Calculated properties

crystal  symmetry  system  method  remark  calculated widest band gap in the vicinity of the Fermi level [eV]  calculated energy gap between occupied and unoccupied states [eV]
lithium manganese phosphate  Cmcm  Cu_Mn defect, substitution level 1/4  GGA-PBEsol  not the ground state  0.987  0.000